Within r2SCAN on r2SCAN+rVV10 geometries, an S atom (bonded to O and Si of the surface) of reacted atomic S (turned into HOS (with OH from the slab, on Si)) on α-cristobalite SiO2(101) with 4.9 single silanols per nm² (coverage 0.61 per nm²) (remark: other products may be lower) is found to have a Bader charge of S (ground state) of -0.17 e, a Bader charge of S (with the core hole, counting its charge) of 0.16 e and an adsorbate's gain of Bader electrons with the core hole (which overstates the charge transfer) of 0.68.

Within r2SCAN on r2SCAN+rVV10 geometries, an S atom (in FS; bonded to F, and to Si of the surface) of reacted SF4 (split into FS (on Si) and 3 × F (on Si)) on clean Si(100)-p(2×2) with buckled dimers (coverage 0.85 per nm²) (remark: other products may be lower) is found to have a Bader charge of S (ground state) of -0.05 e.

S-site Cl in 2H-MoS₂ (#194) (2H polytype, at the measured lattice, charge +1, atom: S with 3 Mo at 2.40 Å, 3.1 Å from the defect) was studied in r²SCAN, where its Bader charge of S (ground state) equals -0.62 e and its change in the Bader charge of S (from the perfect crystal) equals 0.00 e.

Within r2SCAN on r2SCAN+rVV10 geometries, an S atom (bonded to 3 Ru of the surface) of reacted COS (split into CO (on Ru) and S (on Ru)) on bare Ru(0001) surface (coverage 0.99 per nm²) (remark: other products may be lower) is found to have a Bader charge of S (ground state) of -0.46 e, a Bader charge of S (with the core hole, counting its charge) of -0.44 e and an adsorbate's gain of Bader electrons with the core hole (which overstates the charge transfer) of 0.99.